DFT (r2SCAN) run on La₃CuSn₂ (#62) finished: sizes of spin moments (with spin-orbit coupling, La) = 0.21 μB, net spin moment (with spin-orbit coupling) = 1.92 μB per formula unit
DFT (r2SCAN) run on Y2CoSn2 (C2/m) finished: sizes of spin moments (with spin-orbit coupling, Co) = 1.39 μB
r²SCAN+U run on Ca₂SnVO₆ (#14) finished: sizes of spin moments (with spin-orbit coupling, V) = 0.80 μB, net spin moment (with spin-orbit coupling) = 1.00 μB per formula unit
DFT (r2SCAN) run on Ba₂Cm(BO₃)₂Cl (#11) finished: sizes of spin moments (with spin-orbit coupling, Cm) = 6.21 μB
r²SCAN+U run on TlBa₂FeO₅ (#36) finished: sizes of spin moments (with spin-orbit coupling, Fe) = 3.68 μB
r²SCAN+U run on LaCr₂AmO₆ (#26) finished: sizes of spin moments (with spin-orbit coupling, Cr) = 2.35 μB, sizes of spin moments (with spin-orbit coupling, Am) = 5.27 μB, net spin moment (with spin-orbit coupling) = 5.83 μB per formula unit
DFT (r2SCAN) run on Mn₂RhAuN (#123) finished: sizes of spin moments (with spin-orbit coupling, Mn) = 3.34 μB
r²SCAN+U run on Rb3Mg2PuCl9 (P-3m1) finished: sizes of spin moments (with spin-orbit coupling, Pu) = 5.29 μB, net spin moment (with spin-orbit coupling) = 5.87 μB per formula unit
DFT (r2SCAN) run on PuAl₄ (#74) finished: sizes of spin moments (with spin-orbit coupling, Pu) = 4.72 μB
DFT (r2SCAN) run on Ti₁₀VBi₅ (#97) finished: sizes of spin moments (with spin-orbit coupling, V) = 1.53 μB
DFT (r2SCAN) run on Na₂PbNpF₈ (#47) finished: sizes of spin moments (with spin-orbit coupling, Np) = 2.49 μB, net spin moment (with spin-orbit coupling) = 2.89 μB per formula unit
r²SCAN+rVV10 run on K₃BiPu₃S₈ (#166) finished: sizes of spin moments (with spin-orbit coupling, Pu) = 4.32 μB, net spin moment (with spin-orbit coupling) = 13.54 μB per formula unit
r²SCAN+U run on CdNpTiO₆ (#163) finished: sizes of spin moments (with spin-orbit coupling, Np) = 0.96 μB, net spin moment (with spin-orbit coupling) = 0.93 μB per formula unit
r²SCAN+U+rVV10 run on Tl₂BaMoBr₈ (#10) finished: sizes of spin moments (with spin-orbit coupling, Mo) = 2.15 μB, net spin moment (with spin-orbit coupling) = 2.01 μB per formula unit
DFT (r2SCAN) run on Hf₂Fe₂Ir₂ZnAl (#115) finished: sizes of spin moments (with spin-orbit coupling, Fe) = 2.35 μB
DFT (r2SCAN) run on CeBi₂Cu₂O₄S₂ (#139) finished: sizes of spin moments (with spin-orbit coupling, Ce) = 0.23 μB
DFT (r2SCAN) run on Y3US6 (P21/m) finished: sizes of spin moments (with spin-orbit coupling, U) = 2.43 μB
DFT (r2SCAN) run on Y5Mn2Bi (I4/mcm) finished: sizes of spin moments (with spin-orbit coupling, Mn) = 3.84 μB
r²SCAN+U run on Ra₂La₂Mn₄O₁₁ (#65) finished: sizes of spin moments (with spin-orbit coupling, Mn) = 3.31 μB
DFT (r2SCAN) run on MgTi₄Pt₅ (#123) finished: sizes of spin moments (with spin-orbit coupling, Ti) = 0.61 μB
r²SCAN+rVV10 run on PbTcI₆ (#12) finished: sizes of spin moments (with spin-orbit coupling, Tc) = 2.25 μB
DFT (r2SCAN) run on Y2UPuO8 (Pmmm) finished: sizes of spin moments (with spin-orbit coupling, Pu) = 3.41 μB, net spin moment (with spin-orbit coupling) = 3.83 μB per formula unit
DFT (r2SCAN) run on Sc6NiSb2 (P-62m) finished: sizes of spin moments (with spin-orbit coupling, Ni) = 0.27 μB, net spin moment (with spin-orbit coupling) = 4.30 μB per formula unit
r²SCAN+U+rVV10 run on Rb₃Hg₂MnCl₉ (#164) finished: sizes of spin moments (with spin-orbit coupling, Mn) = 4.43 μB
DFT (r2SCAN) run on Hf₄CoSi (#124) finished: sizes of spin moments (with spin-orbit coupling, Co) = 0.19 μB
r²SCAN+rVV10 run on OsF5 (P21/c) finished: sizes of spin moments (with spin-orbit coupling, Os) = 1.23 μB
r²SCAN+rVV10 run on K₃UPu₂S₆ (#12) finished: sizes of spin moments (with spin-orbit coupling, U) = 2.28 μB, sizes of spin moments (with spin-orbit coupling, Pu) = 4.65 μB, net spin moment (with spin-orbit coupling) = 12.58 μB per formula unit
r²SCAN+rVV10 run on Rb₄OsN₃ (#2) finished: sizes of spin moments (with spin-orbit coupling, Os) = 0.22 μB
DFT (r2SCAN) run on PbCuF₄ (#140) finished: sizes of spin moments (with spin-orbit coupling, Cu) = 0.75 μB
r²SCAN+rVV10 run on Na₃YTi₂Te₆ (#12) finished: sizes of spin moments (with spin-orbit coupling, Ti) = 0.94 μB, net spin moment (with spin-orbit coupling) = 2.01 μB per formula unit
DFT (r2SCAN) run on CrSbSe₂ (#166) finished: sizes of spin moments (with spin-orbit coupling, Cr) = 2.85 μB
r²SCAN+U+rVV10 run on Cs₄Bi₂CuCl₁₂ (#12) finished: sizes of spin moments (with spin-orbit coupling, Cu) = 0.53 μB